First-principles data

bare Mo(110) surface, surface Mo atom (bonded to 10 Mo, and to S of the adsorbate; level with the adsorbate-free surface's top heavy atom; one of 3 alike) beside reacted H2S (split into S (on Mo) and 2 × H (on Mo)), coverage 0.89 per nm² / PBEsol ΔSCF on r²SCAN+rVV10 geometries (remark: other products may be lower) / core-level Mo 3d5/2 binding energy (from the Fermi level, calibrated to one measured line): 227.79 eV / core-level Mo 3d5/2 binding-energy shift (relative to the substrate's own line): -0.11 eV